Simulation summary

Compound; Symmetry; Case; Theory; Remark; Result
freestanding 10-cation-layer (010) slab cleaved from bulk C2/m β-Ga2O3; -; NH3 adsorbed on both surfaces at 2 per 69 Å² each, indexed to lattice parameters 12.2, 3.0 and 5.8 Å; LDA on r2SCAN+rVV10 geometries; not checked against measurements; "surface energy per unit area (mean of both faces, relative to the crystal and free NH3 at 0 K) 0.59 J/m2; energy relative to the bulk β (C2/m) phase and free NH3 at 0 K 127.9 meV per cation; integral adsorption energy per NH3, starting from the uncovered film (negative for exothermic uptake) -2.212 eV"
Pca2_1 ZrO2 (101) slab in vacuum (8 cation layers); -; polar c axis, +3% in-plane biaxial strain, 1 OH⁻ on the P+ face and 1 H⁺ on the P− face per 39 Å²; HSE06 on r2SCAN+rVV10 geometries; not checked against measurements; "surface energy per unit area (mean of both faces, relative to the equally strained crystal and free H2O at 0 K) 1.09 J/m2; energy relative to the bulk monoclinic (P21/c) phase without strain and free H2O at 0 K 461.2 meV per cation; energy of the equally strained parent crystal relative to the unstrained bulk monoclinic (P21/c) phase 126.2 meV per cation; adsorption energy ΔE_ads of H2O on the bare slab, normalized per pair of surface charges added (negative if stabilizing) -2.033 eV"
(101) Al3Zr surface; I4/mmm; outer planes as cut: Zr/Al/Zr/Al at depths of 0.0/0.5/0.9/1.4 Å, axes: 4.0 × 4.0 × 17.3 Å; RPBE//rev-vdW-DF2; not checked against measurements; surface energy per unit area (at mid-range chemical potentials) 2.02 J/m2
(10-10) slab in vacuum with 6 cation layers cleaved from bulk wurtzite AlN (space group P6_3mc); -; before adsorption; LDA on r2SCAN+rVV10 geometries; not checked against measurements; "surface energy per unit area (mean of both faces) 2.46 J/m2; energy above the bulk wurtzite phase (P63mc) 395.1 meV per cation; absolute vacuum-level difference between the two surfaces 0.00 eV"
(100) AlNi surface; Pm-3m; outer planes as cut: Al/Ni/Al/Ni at depths of 0.0/1.4/2.9/4.3 Å; optB88-vdW//rev-vdW-DF2; not checked against measurements; surface energy per unit area (at mid-range chemical potentials) 2.14 J/m2
freestanding HfO2 membrane with (-111) faces and 5 cation layers, derived from the monoclinic P21/c polymorph; -; 1 HF(ads) per side per cell, cell area 44 Å²; r2SCAN on r2SCAN+rVV10 geometries; not checked against measurements; "surface energy per unit area (mean of both faces, relative to the crystal and free HF at 0 K) 0.50 J/m2; formation energy relative to monoclinic P21/c bulk and gas-phase HF at 0 K 134.7 meV per cation; integral adsorption energy per HF, starting from the uncovered film (negative for exothermic uptake) -2.085 eV"
(100) PtSi surface; Pnma; outer planes as cut: Pt/Pt/Si/Si at depths of 0.0/0.1/1.0/1.9 Å, axes: 5.7 × 3.6 × 6.0 Å; r2SCAN+rVV10//rev-vdW-DF2; not checked against measurements; surface energy per unit area (at mid-range chemical potentials) 2.22 J/m2
TiN; Fm-3m; (375) surface, unreconstructed, vicinal to N-ended (111), second lowest-energy edge termination in PBEsol at midway chemical potentials, whose least coordinated atom is N with 2 neighbours, stoichiometric; RPBE on rescaled PBEsol geometries; "not checked against measurements; a single point with large forces left, so relaxing it would change the energy; may include a rearrangement that the flat terrace's cell can't make"; surface energy per unit area (chemical potentials midway between the pure elements' limits) 3.09 J/m2
(11-20) slab in vacuum with 10 cation layers cleaved from bulk wurtzite ZnO (space group P6_3mc); -; NH substituted for O on both faces, 1 per face per 29 Å² cell; one-shot HSE06 on r2SCAN+rVV10 orbitals and geometries; not checked against measurements; "surface energy per unit area (mean of both faces, relative to the crystal and free NH3 and H2O at 0 K) 1.23 J/m2; energy relative to the bulk wurtzite (P63mc) phase and free NH3 and H2O at 0 K 222.5 meV per cation; reaction energy relative to the bare film per O replaced by NH, with NH3 consumed and H2O released (negative if favorable) 0.337 eV"
WSi2; -; (110) surface, C11b structure, unreconstructed; RPBE on rescaled PBEsol geometries; not checked against measurements; surface energy per unit area 2.13 J/m2
brookite TiO2(100) (Pbca, free-standing slab, 6 cation layers); -; H2O adsorbed on both surfaces at 4 per 28 Å² each, indexed to lattice parameters 9.2, 5.4 and 5.1 Å; HSE06 on r2SCAN+rVV10 geometries; the same calculation in r2SCAN+rVV10 missed its lab check; "surface energy per unit area (mean of both faces, relative to the crystal and free H2O at 0 K) -0.74 J/m2; integral adsorption energy per H2O, starting from the uncovered film (negative for exothermic uptake) -0.750 eV"
unsupported (100) nanosheet comprising 10 cationic layers of t-Hf0.5Zr0.5O2 (P42/nmc); -; indices defined for lattice constants 3.6, 3.6, 5.2 Å, hafnium and zirconium occupying alternate planes, nothing adsorbed; r2SCAN on r2SCAN+rVV10 geometries; "not checked against measurements; it may have no barrier to the lower form; only metastable"; "surface energy per unit area (mean of both faces) 1.65 J/m2; ΔE_tot w.r.t. the bulk P21/c phase 494.7 meV per cation; absolute vacuum-level difference between the two surfaces 0.00 eV"
freestanding (100)-oriented film of rocksalt GaN (Fm-3m, 8 cation layers thick); -; before adsorption; one-shot HSE06 on r2SCAN+rVV10 orbitals and geometries; not checked against measurements; "surface energy per unit area (mean of both faces) 1.02 J/m2; energy above the bulk wurtzite phase (P63mc) 1113.8 meV per cation; energy of the crystal that it was cut from relative to the bulk wurtzite (P63mc) phase 971.7 meV per cation"
8-cation-layer CeO2(110) slab (fluorite, Fm-3m) in vacuum; -; 2 H2O(ads) per side per cell, cell area 42 Å²; r2SCAN+rVV10; this method missed its lab check; "surface energy per unit area (mean of both faces, relative to the crystal and free H2O at 0 K) 0.54 J/m2; integral adsorption energy per H2O, starting from the uncovered film (negative for exothermic uptake) -1.160 eV"
(10-11) Al5W surface; P6_322; outer planes as cut: Al/Al/W/Al at depths of 0.0/0.3/0.6/1.0 Å; rev-vdW-DF2; not checked against measurements; "surface energy per unit area (at mid-range chemical potentials) 2.13 J/m2; surface energy per unit area (Al-poor limit) 2.08 J/m2; surface energy per unit area (Al-rich limit) 2.19 J/m2"
(100) TiSi surface; Pnma; outer planes as cut: Si/Si/Ti/Ti at depths of 0.0/0.6/1.4/2.4 Å, axes: 6.5 × 3.6 × 5.0 Å; optB88-vdW//rev-vdW-DF2; not checked against measurements; surface energy per unit area (at mid-range chemical potentials) 2.04 J/m2
(100) NiSi surface; Pnma; outer planes as cut: Ni/Ni/Si/Si at depths of 0.0/0.1/1.0/1.7 Å, axes: 5.2 × 3.4 × 5.6 Å; r2SCAN+rVV10//rev-vdW-DF2; not checked against measurements; surface energy per unit area (at mid-range chemical potentials) 3.11 J/m2
a free-standing (10-10) film of 8 cation layers cut from α (corundum, R-3c) Al2O3; -; indexed on a 4.8 × 4.8 × 13.0 Å cell, bare; r2SCAN+rVV10; not checked against measurements; "surface energy per unit area (mean of both faces) 2.65 J/m2; energy relative to the bulk α (corundum, R-3c) phase 635.5 meV per cation; absolute vacuum-level difference between the two surfaces 0.00 eV"
(221) Al2Pt surface; Fm-3m; outer planes as cut: Al2/Pt/Al2/Pt at depths of 0.0/0.5/1.0/1.5 Å; rev-vdW-DF2; "not checked against measurements; the surface reconstructs far from this termination"; "surface energy per unit area (at mid-range chemical potentials) 1.39 J/m2; surface energy per unit area (Al-poor limit) 1.44 J/m2; surface energy per unit area (Al-rich limit) 1.33 J/m2"